Q: What does transition-state theory on rev-vdW-DF2//r²SCAN+rVV10 give for tetrakis(dimethylamido)hafnium adsorbed on a full inhibitor layer of 1,2,4-triazole (bound by triazole + OH* → C2H2N3* + H2O; 3.4 per nm²) on amorphous SiO2 with 4.1 OH per nm² (1.45 nm² cell) (remark: not checked against measurements; one patch of a glass that a learned potential made; the slab has a lower form; with estimated vibrations)?
A: The log10 of the rate constant of molecular desorption in s⁻¹ (150 °C) is 12.3.

Task: estimate the transition-state theory on optB88-vdW//r²SCAN+rVV10 result for tricarbonyl(trimethylenemethane)ruthenium adsorbed on a full inhibitor layer of pyridine (bound by pyridine → C5H4N* + ½ H2; 4.7 per nm²) on clean copper (111) surface (1.48 nm² of surface per supercell) (remark: not checked against measurements; with estimated vibrations).
Answer: log10 of the rate constant of molecular desorption in s⁻¹ (150 °C) 11.6 and log10 of the rate constant of molecular desorption in s⁻¹ (250 °C) 12.7

Q: What does transition-state theory on optB88-vdW//r²SCAN+rVV10 give for (dimethylamino)trimethylsilane adsorbed on Si(110), with one H on each top Si atom (1.25 nm² cell) (remark: not checked against measurements)?
A: The log10 of the rate constant of molecular desorption in s⁻¹ (150 °C) is 10.9, the log10 of the rate constant of molecular desorption in s⁻¹ (250 °C) is 12.0 and the log10 of the rate constant of molecular desorption in s⁻¹ (350 °C) is 12.8.

Q: What does transition-state theory on HSE06-D3(BJ)//r²SCAN+rVV10 give for H2 adsorbed on a full inhibitor layer of methanesulfonic acid (bound by MeSO3H + NH2* → CH3SO3* + NH3; 3.4 per nm²) on a-Si3N4 surface bearing 4.3 NH2 groups and 4.3 NH groups per nm² (1.16 nm² of surface per supercell) (remark: r2SCAN+rVV10 missed its lab check on layers' densities and losses; one patch of a glass that a learned potential made; the slab has a lower form)?
A: The log10 of the rate constant of molecular desorption in s⁻¹ (150 °C) is 12.8, the log10 of the rate constant of molecular desorption in s⁻¹ (250 °C) is 12.8, the log10 of the rate constant of molecular desorption in s⁻¹ (350 °C) is 12.7 and the log10 of the rate constant of molecular desorption in s⁻¹ (450 °C) is 12.7.

Q: What does transition-state theory on HSE06-D3(BJ)//r²SCAN+rVV10 give for tetrakis(dimethylamido)hafnium adsorbed on a full inhibitor layer of hexanethiol (bound by HexSH + OH* → C6H13S* + H2O; 4.2 per nm²) on a-HfO2 (6.7 OH/nm²) (1.19 nm² of surface per supercell) (remark: not checked against measurements; one patch of a glass that a learned potential made; with estimated vibrations)?
A: The log10 of the rate constant of molecular desorption in s⁻¹ (150 °C) is 11.7.

Task: estimate the transition-state theory on optB88-vdW//r²SCAN+rVV10 result for tetrakis(dimethylamido)hafnium adsorbed on a full inhibitor layer of butylphosphonic acid (bound by BuPO3H2 → PC4H10O3* + ½ H2; 5.9 per nm²) on clean molybdenum (110) surface (1.54 nm² of surface per supercell) (remark: not checked against measurements; with estimated vibrations).
Answer: log10 of the rate constant of molecular desorption in s⁻¹ (150 °C) 11.6

Q: What does transition-state theory on optB88-vdW//r²SCAN+rVV10 give for tetrakis(dimethylamido)hafnium adsorbed on a full inhibitor layer of methanethiol (bound by MeSH → CH3S* + ½ H2; 6.3 per nm²) on clean ruthenium (0001) surface (1.57 nm² of surface per supercell) (remark: not checked against measurements; with estimated vibrations)?
A: The log10 of the rate constant of molecular desorption in s⁻¹ (150 °C) is 10.2, the log10 of the rate constant of molecular desorption in s⁻¹ (250 °C) is 11.9 and the log10 of the rate constant of molecular desorption in s⁻¹ (350 °C) is 13.1.

Q: What does transition-state theory on rev-vdW-DF2//r²SCAN+rVV10 give for Mo(CO)6 adsorbed on a full inhibitor layer of hexafluoroacetylacetone (enol) (bound by Hhfac + OH* → C5HO2F6* + H2O; 2.7 per nm²) on a-Al2O3 (7.2 OH/nm²) (1.11 nm² of surface per supercell) (remark: not checked against measurements; one patch of a glass that a learned potential made; the slab has a lower form; with estimated vibrations)?
A: The log10 of the rate constant of molecular desorption in s⁻¹ (150 °C) is 12.9.

Q: What does transition-state theory on optB88-vdW//r²SCAN+rVV10 give for Mo(CO)6 adsorbed on a full inhibitor layer of aniline (bound by aniline → C6H6N* + ½ H2; 2.0 per nm²) on bare W(110) (1.48 nm² cell) (remark: not checked against measurements; with estimated vibrations)?
A: The log10 of the rate constant of molecular desorption in s⁻¹ (150 °C) is 11.2 and the log10 of the rate constant of molecular desorption in s⁻¹ (250 °C) is 12.8.

Q: What does transition-state theory on optB88-vdW//r²SCAN+rVV10 give for tetrakis(dimethylamido)zirconium adsorbed on a full inhibitor layer of acetylacetone (enol) (bound by Hacac → C5H7O2* + ½ H2; 3.4 per nm²) on bare TiN(100) (1.78 nm² cell) (remark: not checked against measurements; its electronic state is in doubt; with estimated vibrations)?
A: The log10 of the rate constant of molecular desorption in s⁻¹ (150 °C) is 9.5, the log10 of the rate constant of molecular desorption in s⁻¹ (250 °C) is 11.4 and the log10 of the rate constant of molecular desorption in s⁻¹ (350 °C) is 12.6.

Task: estimate the transition-state theory on optB88-vdW//r²SCAN+rVV10 result for tetrakis(dimethylamido)hafnium adsorbed on a full inhibitor layer of 3-hexyne (bound by hexyne + H* → C6H11*; 2.8 per nm²) on Cu2O(100) with 5.6 bridging OH per nm² (a model of copper's native oxide) (1.43 nm² cell) (remark: not checked against measurements; with estimated vibrations).
Answer: log10 of the rate constant of molecular desorption in s⁻¹ (150 °C) 11.1 and log10 of the rate constant of molecular desorption in s⁻¹ (250 °C) 12.7